Computed values

LAK + Boltzmann transport with a constant mean free path predicts that Ba3Ge5 [Cmcm] (r2SCAN structure, axes b < a < c) (remark: the same calculation in r2SCAN missed its lab check) has an apparent carrier concentration from the magnitude of the mean Hall coefficient at 295 K of 3.08 ×10²² cm⁻³ and a Hall mobility μH at 295 K per nanometer of mean free path of 0.548 cm²/(V s).
HSE06 + Boltzmann transport with a constant mean free path gives Au3KSn3 [Pmmn] (relaxed using the r2SCAN functional, a the shortest axis and c the longest) (remark: the same calculation in r2SCAN missed its lab check) an apparent carrier concentration from the magnitude of the mean Hall coefficient at 295 K of 5.04 ×10²² cm⁻³ and a Hall mobility μH at 295 K per nanometer of mean free path of 0.619 cm²/(V s).
r²SCAN+SOC + Boltzmann transport with a constant mean free path predicts that AgCa2Pd2 [Immm] (relaxed using the r2SCAN functional, a the shortest axis and c the longest) (remark: the same calculation in r2SCAN missed its lab check) has an apparent carrier concentration from the magnitude of the mean Hall coefficient at 295 K of 1.96 ×10²² cm⁻³ and a Hall mobility μH at 295 K per nanometer of mean free path of 1.84 cm²/(V s).
LAK + Boltzmann transport with a constant mean free path predicts that BSc3Tl [Pm-3m] (r2SCAN-optimized geometry) (remark: the same calculation in r2SCAN missed its lab check) has an apparent carrier concentration from the magnitude of the mean Hall coefficient at 295 K of 1.14 ×10²² cm⁻³ and a Hall mobility μH at 295 K per nanometer of mean free path of 2.94 cm²/(V s).
r²SCAN+SOC + Boltzmann transport with a constant mean free path predicts that La2Sn5 [Cmmm] (structure optimized with r2SCAN, axes chosen so that b > c > a) (remark: the same calculation in r2SCAN missed its lab check; so anisotropic that a polycrystal's value can lie far from the mean) has an apparent carrier concentration from the magnitude of the mean Hall coefficient at 295 K of 1.03 ×10²² cm⁻³ and a Hall mobility μH at 295 K per nanometer of mean free path of 1.97 cm²/(V s).
PBEsol + Boltzmann transport with a constant mean free path predicts that rock-salt SnAs [Fm-3m] (r2SCAN structure) (remark: the same calculation in r2SCAN missed its lab check) has an apparent carrier concentration from the magnitude of the mean Hall coefficient at 295 K of 2.47 ×10²² cm⁻³ and a Hall mobility μH at 295 K per nanometer of mean free path of 2.68 cm²/(V s).
LAK + Boltzmann transport with a constant mean free path predicts that YIrGe2 [Immm] (r2SCAN structure, axes a < b < c) (remark: the same calculation in r2SCAN missed its lab check; so anisotropic that a polycrystal's value can lie far from the mean) has an apparent carrier concentration from the magnitude of the mean Hall coefficient at 295 K of 1.18 ×10²² cm⁻³ and a Hall mobility μH at 295 K per nanometer of mean free path of 2.05 cm²/(V s).
PBEsol + Boltzmann transport with a constant mean free path predicts that AlPPt5 [P4/mmm] (r2SCAN-optimized geometry) (remark: the same calculation in r2SCAN missed its lab check) has an apparent carrier concentration from the magnitude of the mean Hall coefficient at 295 K of 1.24 ×10²² cm⁻³ and a Hall mobility μH at 295 K per nanometer of mean free path of 1.30 cm²/(V s).
r²SCAN+SOC + Boltzmann transport with a constant mean free path predicts that rocksalt lanthanum monosulfide (r2SCAN-optimized geometry) (remark: the same calculation in r2SCAN missed its lab check; without dispersion, so weakly bound layers or chains may lie too far apart) has an apparent carrier concentration from the magnitude of the mean Hall coefficient at 295 K of 2.34 ×10²² cm⁻³ and a Hall mobility μH at 295 K per nanometer of mean free path of 2.35 cm²/(V s).
LAK + Boltzmann transport with a constant mean free path gives L12 Ga3Sc (r2SCAN-optimized geometry) (remark: the same calculation in r2SCAN missed its lab check) an apparent carrier concentration from the magnitude of the mean Hall coefficient at 295 K of 2.61 ×10²² cm⁻³ and a Hall mobility μH at 295 K per nanometer of mean free path of 2.45 cm²/(V s).
r²SCAN+SOC + Boltzmann transport with a constant mean free path predicts that Au2La [P6/mmm] (r2SCAN-optimized geometry) (remark: the same calculation in r2SCAN missed its lab check; the lattice has imaginary phonons at 295 K in one or more functionals) has an apparent carrier concentration from the magnitude of the mean Hall coefficient at 295 K of 4.61 ×10²² cm⁻³ and a Hall mobility μH at 295 K per nanometer of mean free path of 1.02 cm²/(V s).
LAK + Boltzmann transport with a constant mean free path predicts that Y5Ge4 [Cmce] (r2SCAN structure, axes b < c < a) (remark: the same calculation in r2SCAN missed its lab check; so anisotropic that a polycrystal's value can lie far from the mean) has an apparent carrier concentration from the magnitude of the mean Hall coefficient at 295 K of 0.890 ×10²² cm⁻³ and a Hall mobility μH at 295 K per nanometer of mean free path of 1.99 cm²/(V s).
r²SCAN+SOC + Boltzmann transport with a constant mean free path predicts that AsPt5Zn [P4/mmm] (r2SCAN-optimized geometry) (remark: the same calculation in r2SCAN missed its lab check) has an apparent carrier concentration from the magnitude of the mean Hall coefficient at 295 K of 1.01 ×10²² cm⁻³ and a Hall mobility μH at 295 K per nanometer of mean free path of 3.69 cm²/(V s).
LAK + Boltzmann transport with a constant mean free path gives YGe3 [Cmcm] (r2SCAN structure, axes c < a < b) (remark: the same calculation in r2SCAN missed its lab check; so anisotropic that a polycrystal's value can lie far from the mean) an apparent carrier concentration from the magnitude of the mean Hall coefficient at 295 K of 14.7 ×10²² cm⁻³ and a Hall mobility μH at 295 K per nanometer of mean free path of 0.261 cm²/(V s).
HSE06 + Boltzmann transport with a constant mean free path gives B2GeMg2Rh5 [P4/mbm] (r2SCAN-optimized geometry) (remark: the same calculation in r2SCAN missed its lab check) an apparent carrier concentration from the magnitude of the mean Hall coefficient at 295 K of 0.510 ×10²² cm⁻³ and a Hall mobility μH at 295 K per nanometer of mean free path of 4.15 cm²/(V s).
HSE06 + Boltzmann transport with a constant mean free path predicts that Mg3Ni2Ti [Fd-3m] (r2SCAN-optimized geometry) (remark: the same calculation in r2SCAN missed its lab check) has an apparent carrier concentration from the magnitude of the mean Hall coefficient at 295 K of 2.35 ×10²² cm⁻³ and a Hall mobility μH at 295 K per nanometer of mean free path of 1.15 cm²/(V s).
r²SCAN + Boltzmann transport with a constant mean free path gives Ag4Lu [I4/m] (r2SCAN-optimized geometry) (remark: this method missed its lab check) an apparent carrier concentration from the magnitude of the mean Hall coefficient at 295 K of 2.90 ×10²² cm⁻³ and a Hall mobility μH at 295 K per nanometer of mean free path of 1.37 cm²/(V s).
r²SCAN + Boltzmann transport with a constant mean free path gives GeLuRu [Pnma] (relaxed using the r2SCAN functional, b the shortest axis and c the longest) (remark: this method missed its lab check; so anisotropic that a polycrystal's value can lie far from the mean) an apparent carrier concentration from the magnitude of the mean Hall coefficient at 295 K of 1.29 ×10²² cm⁻³ and a Hall mobility μH at 295 K per nanometer of mean free path of 3.30 cm²/(V s).
r²SCAN + Boltzmann transport with a constant mean free path gives AlMg3Pt2 [Fd-3m] (r2SCAN-optimized geometry) (remark: this method missed its lab check; the bands' parts of the mean Hall coefficient nearly cancel, so unequal scattering could change even its sign) an apparent carrier concentration from the magnitude of the mean Hall coefficient at 295 K of 7.58 ×10²² cm⁻³ and a Hall mobility μH at 295 K per nanometer of mean free path of 0.459 cm²/(V s).
HSE06 + Boltzmann transport with a constant mean free path predicts that C14 Laves phase KNa2 (r2SCAN-optimized geometry) (remark: the same calculation in r2SCAN missed its lab check; a lower, magnetic state may exist) has an apparent carrier concentration from the magnitude of the mean Hall coefficient at 295 K of 1.82 ×10²² cm⁻³ and a Hall mobility μH at 295 K per nanometer of mean free path of 1.49 cm²/(V s).
r²SCAN + Boltzmann transport with a constant mean free path gives Heusler Au2InZr [Fm-3m] (r2SCAN-optimized geometry) (remark: this method missed its lab check) an apparent carrier concentration from the magnitude of the mean Hall coefficient at 295 K of 1.39 ×10²² cm⁻³ and a Hall mobility μH at 295 K per nanometer of mean free path of 3.09 cm²/(V s).
LAK + Boltzmann transport with a constant mean free path predicts that Ag2AlSc [Fm-3m] (r2SCAN-optimized geometry) (remark: the same calculation in r2SCAN missed its lab check) has an apparent carrier concentration from the magnitude of the mean Hall coefficient at 295 K of 2.33 ×10²² cm⁻³ and a Hall mobility μH at 295 K per nanometer of mean free path of 1.76 cm²/(V s).
r²SCAN + Boltzmann transport with a constant mean free path gives Cd4Pt2Sr [P4_2/mnm] (r2SCAN-optimized geometry) (remark: this method missed its lab check; the bands' parts of the mean Hall coefficient nearly cancel, so unequal scattering could change even its sign) an apparent carrier concentration from the magnitude of the mean Hall coefficient at 295 K of 19.1 ×10²² cm⁻³ and a Hall mobility μH at 295 K per nanometer of mean free path of 0.216 cm²/(V s).
LAK + Boltzmann transport with a constant mean free path predicts that BaIrP [P213] (r2SCAN structure) (remark: the same calculation in r2SCAN missed its lab check) has an apparent carrier concentration from the magnitude of the mean Hall coefficient at 295 K of 0.651 ×10²² cm⁻³ and a Hall mobility μH at 295 K per nanometer of mean free path of 2.51 cm²/(V s).
r²SCAN + Boltzmann transport with a constant mean free path gives SrAg2Ge2 [I4/mmm] (r2SCAN structure) (remark: this method missed its lab check; the bands' parts of the mean Hall coefficient nearly cancel, so unequal scattering could change even its sign) an apparent carrier concentration from the magnitude of the mean Hall coefficient at 295 K of 72.6 ×10²² cm⁻³ and a Hall mobility μH at 295 K per nanometer of mean free path of 0.0541 cm²/(V s).
HSE06 + Boltzmann transport with a constant mean free path predicts that C14 Laves phase Au2K [P6_3/mmc] (r2SCAN-optimized geometry) (remark: the same calculation in r2SCAN missed its lab check) has an apparent carrier concentration from the magnitude of the mean Hall coefficient at 295 K of 2.84 ×10²² cm⁻³ and a Hall mobility μH at 295 K per nanometer of mean free path of 1.07 cm²/(V s).
PBEsol + Boltzmann transport with a constant mean free path predicts that AsNiTa [Pnma] (relaxed using the r2SCAN functional, b the shortest axis and c the longest) (remark: the same calculation in r2SCAN missed its lab check) has an apparent carrier concentration from the magnitude of the mean Hall coefficient at 295 K of 0.285 ×10²² cm⁻³ and a Hall mobility μH at 295 K per nanometer of mean free path of 4.58 cm²/(V s).
LAK + Boltzmann transport with a constant mean free path gives gallium-I (structure optimized with r2SCAN, axes chosen so that b > c > a) (remark: the same calculation in r2SCAN missed its lab check; so anisotropic that a polycrystal's value can lie far from the mean) an apparent carrier concentration from the magnitude of the mean Hall coefficient at 295 K of 4.01 ×10²² cm⁻³ and a Hall mobility μH at 295 K per nanometer of mean free path of 0.716 cm²/(V s).
r²SCAN + Boltzmann transport with a constant mean free path gives Na [P63/mmc] (r2SCAN structure) (remark: this method missed its lab check) an apparent carrier concentration from the magnitude of the mean Hall coefficient at 295 K of 2.65 ×10²² cm⁻³ and a Hall mobility μH at 295 K per nanometer of mean free path of 1.65 cm²/(V s).
PBEsol + Boltzmann transport with a constant mean free path predicts that AsCuHfSi [P4/nmm] (r2SCAN-optimized geometry) (remark: the same calculation in r2SCAN missed its lab check; so anisotropic that a polycrystal's value can lie far from the mean) has an apparent carrier concentration from the magnitude of the mean Hall coefficient at 295 K of 0.945 ×10²² cm⁻³ and a Hall mobility μH at 295 K per nanometer of mean free path of 2.31 cm²/(V s).
HSE06 + Boltzmann transport with a constant mean free path predicts that CaAg [Cmcm] (r2SCAN structure, axes a < c < b) (remark: the same calculation in r2SCAN missed its lab check) has an apparent carrier concentration from the magnitude of the mean Hall coefficient at 295 K of 7.95 ×10²² cm⁻³ and a Hall mobility μH at 295 K per nanometer of mean free path of 0.575 cm²/(V s).
HSE06 + Boltzmann transport with a constant mean free path predicts that InNi2Ti2 [P4_2/mnm] (r2SCAN-optimized geometry) (remark: the same calculation in r2SCAN missed its lab check; so anisotropic that a polycrystal's value can lie far from the mean) has an apparent carrier concentration from the magnitude of the mean Hall coefficient at 295 K of 1.04 ×10²² cm⁻³ and a Hall mobility μH at 295 K per nanometer of mean free path of 3.68 cm²/(V s).